Compound	System	Functional	Remark	Result
gas-phase reaction Zr(OtBu)4 + H2O → Zr(OH)(OtBu)3 + tBuOH	-	transition-state theory on r2SCAN-D4//PBE0-D3(BJ)	not checked against measurements; the saddle lies below the separated products; the reactants first form a complex; the barrier from the reactants' complex may be much higher	log10 of the effective first-order rate constant in s⁻¹ for 100 Pa of coreactant at 200 °C 2.1; log10 of the effective first-order rate constant in s⁻¹ for 100 Pa of coreactant at 300 °C 1.8; log10 of the effective first-order rate constant in s⁻¹ for 100 Pa of coreactant at 400 °C 1.6
gas-phase reaction Rh(iPr-amd)3 + NH3 → Rh(NH2)(iPr-amd)2 + HiPr-amd	iPr-amd: N,N'-diisopropylacetamidinato	transition-state theory on ωB97M(2)//PBE0-D3(BJ)	not checked against measurements; the saddle lies below the separated products; the barrier from the reactants' complex may be much higher	log10 of the effective first-order rate constant in s⁻¹ for 100 Pa of coreactant at 300 °C -1.2; log10 of the effective first-order rate constant in s⁻¹ for 100 Pa of coreactant at 400 °C 0.7
gas-phase reaction Rh(Me-amd)(C2H4)2 + NH3 → Rh(NH2)(C2H4)2 + HMe-amd	Me-amd: N,N'-dimethylacetamidinato	transition-state theory on PBE0-D3(BJ)	not checked against measurements; the saddle lies below the separated products; the barrier from the reactants' complex may be much higher	log10 of the effective first-order rate constant in s⁻¹ for 100 Pa of coreactant at 300 °C -2.4; log10 of the effective first-order rate constant in s⁻¹ for 100 Pa of coreactant at 400 °C -0.7